Computed values

At the PBEsol level, TiW2Al5 [P4/mmm] (+1% uniaxial strain along [110]) shows a density of states N(E) averaged over approximately EF ± 0.2 eV of 0.639 states/eV per atom, an E_strained − E_unstrained of 1.195 meV atom⁻¹ and a uniaxial stress σ (positive in tension) of 2.389 GPa. At the r2SCAN level, boron antimonide [P42/mnm] ([110], [001] shear strain component = +1.2%) shows a directional harmonic mean hole mass ⟨1/mh*⟩⁻¹ of 0.262 m_0, an E_strained − E_unstrained of 0.650 meV atom⁻¹ and a shear stress component of 0.904 GPa.